Relaxed structures from a DFT study of these cases:
- tricarbonyl(trimethylenemethane)ruthenium adsorbed on a full inhibitor layer of benzoic acid (bound by PhCOOH + OH* → C7H5O2* + H2O; 3.4 per nm²) on amorphous SiO2 with 4.1 OH per nm²
- the reaction [C7H5O2]* + Ru(tmm)(CO)3 → [C7H5O2]Ru(tmm)(CO)2* + CO (Ru(tmm)(CO)3 = tricarbonyl(trimethylenemethane)ruthenium) at a full inhibitor layer of benzoic acid (bound by PhCOOH + OH* → C7H5O2* + H2O; 3.4 per nm²) on amorphous SiO2 with 4.1 OH per nm²
- the reaction O-H* + Ru(tmm)(CO)3 → O-Ru(CO)3(tmm·H)* (Ru(tmm)(CO)3 = tricarbonyl(trimethylenemethane)ruthenium) at a full inhibitor layer of benzoic acid (bound by PhCOOH + OH* → C7H5O2* + H2O; 3.4 per nm²) on amorphous SiO2 with 4.1 OH per nm²
- tricarbonyl(trimethylenemethane)ruthenium adsorbed on a full inhibitor layer of benzoic acid (bound by PhCOOH + OH* → C7H5O2* + H2O; 3.4 per nm²), less one molecule per cell, on amorphous SiO2 with 4.1 OH per nm²
- the reaction [C7H5O2]* + Ru(tmm)(CO)3 → [C7H5O2]Ru(tmm)(CO)2* + CO (Ru(tmm)(CO)3 = tricarbonyl(trimethylenemethane)ruthenium) at a full inhibitor layer of benzoic acid (bound by PhCOOH + OH* → C7H5O2* + H2O; 3.4 per nm²), less one molecule per cell, on amorphous SiO2 with 4.1 OH per nm²
- the reaction O-H* + Ru(tmm)(CO)3 → O-Ru(CO)3(tmm·H)* (Ru(tmm)(CO)3 = tricarbonyl(trimethylenemethane)ruthenium) at a full inhibitor layer of benzoic acid (bound by PhCOOH + OH* → C7H5O2* + H2O; 3.4 per nm²), less one molecule per cell, on amorphous SiO2 with 4.1 OH per nm²

They can include metastable forms and reference structures, such as a clean host or a free molecule. Learned potentials proposed many of the starting structures, and made any amorphous part.

A slab (C34H34O66RuSi29), relaxed in r2SCAN+rVV10 with the first 34 atoms held:
164
Lattice="12.0481 0 0 -0.1842 12.0409 0 0 0 30" pbc="T T F"
H 6.495 8.504 6
H 1.397 2.37 6.221
H 5.891 4.253 6.189
H 11.44 11.547 6.235
O 0.269 11.591 6.618
O 0.771 2.226 6.933
O 8.161 3.645 7.092
H 10.633 4.226 7.212
Si 6.606 3.958 7.436
Si 6.571 8.685 7.449
Si 0.771 0.764 7.654
O 7.192 10.182 7.744
H 2.94 4.14 7.884
Si 9.444 3.98 8.027
O 5.941 2.668 8.148
O 7.549 7.546 8.092
O 5.076 8.57 8.086
O 2.237 0.405 8.21
O 6.488 5.182 8.481
O 9.145 0.083 8.704
O 11.695 0.874 8.784
O 9.067 5.368 8.81
O 3.884 10.753 8.875
O 9.703 2.679 8.951
Si 7.654 6.183 8.968
Si 7.948 10.878 9.001
Si 3.326 0.06 9.346
Si 10.2 1.178 9.301
Si 4.285 9.267 9.312
O 8.806 9.659 9.647
O 2.968 8.441 9.835
O 6.863 11.426 10.101
O 5.329 9.28 10.562
O 2.308 11.819 10.685
Si 3.011 4.298 9.332
O 2.983 5.891 9.489
O 4.466 1.166 9.657
Si 5.358 2.516 9.666
O 4.388 3.756 9.983
O 1.809 3.567 10.139
O 7.296 6.472 10.509
Si 2.84 7.029 10.598
O 6.519 2.596 10.81
O 10.355 1.115 10.899
Si 9.19 9.478 11.217
O 1.412 6.802 11.339
O 11.734 3.311 11.543
O 10.659 10.039 11.512
O 4.135 7.042 11.589
O 9.021 3.198 11.734
Si 1.307 3.323 11.663
O 9.009 7.967 11.731
Si 7.101 11.502 11.704
Si 10.444 2.408 11.884
Si 7.665 7.076 11.948
Si 4.976 8.401 11.926
Si 7.607 2.433 11.999
Si 2.015 0.294 12.138
O 7.987 0.858 12.058
O 8.147 10.343 12.109
O 1.949 1.925 12.22
O 0.332 11.815 12.382
O 6.418 7.962 12.526
O 1.743 4.574 12.622
O 5.855 11.353 12.722
Si 1.219 6.107 12.81
Si 11.418 10.611 12.818
O 4.007 9.268 12.882
O 8.005 5.913 12.995
O 2.779 11.636 13.252
O 10.688 1.864 13.369
O 11.76 6.072 13.439
O 0.221 9.352 13.357
O 7.115 2.745 13.511
O 1.964 7.217 13.752
O 10.36 11.27 13.892
Si 3.386 10.304 13.966
H 7.816 10.067 14.145
Si 1.163 8.5 14.376
Si 5.976 11.295 14.373
Si 10.318 0.75 14.453
Si 8.509 5.802 14.519
O 9.094 4.313 14.713
O 5.585 5.127 14.724
O 9.69 6.89 14.82
O 7.205 10.355 14.833
Si 7.417 1.892 14.862
Si 11.262 6.565 14.919
O 2.271 9.554 14.882
O 4.579 10.742 14.946
O 6.292 0.745 14.963
O 8.835 1.104 14.973
H 1.621 1.78 15.22
C 5.993 6.01 15.437
O 0.098 7.842 15.418
O 11.468 1.027 15.598
H 9.42 4.033 15.588
O 1.386 4.712 15.635
O 7.329 6.282 15.558
H 4.028 2.046 15.669
H 3.407 5.71 15.876
C 2.074 1.267 16.059
O 11.376 5.442 16.129
O 7.096 2.808 16.194
C 3.424 1.426 16.321
C 5.158 6.88 16.284
C 3.807 6.555 16.421
C 0.496 4.828 16.45
H 9.011 9.225 16.48
C 11.926 0.224 16.566
H 6.734 8.228 16.842
C 1.293 0.445 16.882
C 5.692 7.974 16.966
O 10.995 11.436 17.063
O 9.076 3.216 17.173
C 7.86 3.27 17.196
H 5.195 3.869 17.276
C 3.004 7.304 17.265
C 3.999 0.789 17.415
H 1.959 7.051 17.399
C 9.14 8.84 17.486
H 8.106 11.314 17.473
H 5.059 0.912 17.612
H 2.535 3.59 17.568
H 9.382 7.787 17.57
C 0.555 4.353 17.842
C 4.876 8.732 17.793
C 3.538 8.391 17.953
C 1.691 11.843 17.978
C 5.726 4.163 18.173
C 3.039 12.027 18.246
C 1.721 3.712 18.269
C 7.092 3.893 18.288
H 5.294 9.587 18.312
H 10.655 5.056 18.396
C 8.241 10.876 18.457
H 2.899 8.969 18.609
C 8.454 9.473 18.564
H 1.078 11.211 18.608
C 11.548 4.548 18.734
Ru 10.379 10.195 18.771
C 11.774 8.973 19.027
H 4.026 5.097 19.084
H 3.489 11.535 19.1
C 5.075 4.849 19.188
O 0.474 8.123 19.26
H 7.816 11.41 19.299
C 7.789 4.288 19.433
H 8.844 4.056 19.502
C 1.816 3.237 19.566
H 2.716 2.729 19.889
C 8.918 9.05 19.866
C 11.653 4.08 20.034
H 9.174 8.006 20.004
C 10.867 11.382 20.153
C 5.773 5.245 20.323
C 0.754 3.415 20.448
C 7.129 4.955 20.451
H 10.84 4.232 20.734
H 8.518 9.547 20.742
O 11.292 0.012 21.059
H 5.258 5.786 21.107
H 7.669 5.26 21.339
H 0.822 3.036 21.46
